Calculated properties

crystal  space group  system  theory  remark  dopant segregation energy at the site closest to the fault plane, taken from the side of the polar fault with the lower dopant energy, negative values meaning segregation is favored [eV]  dopant segregation energy at the most favorable site near the fault, taken from the side of the polar fault with the lower dopant energy, negative values meaning segregation is favored [eV]
GaAs  F-43m  Te on As's site at the extrinsic stacking fault on (111), charge +1  PBEsol on rescaled r²SCAN geometries (VASP)  not checked against measurements; uncertain by about 0.005 eV from the potential step across the fault  -0.017  -0.033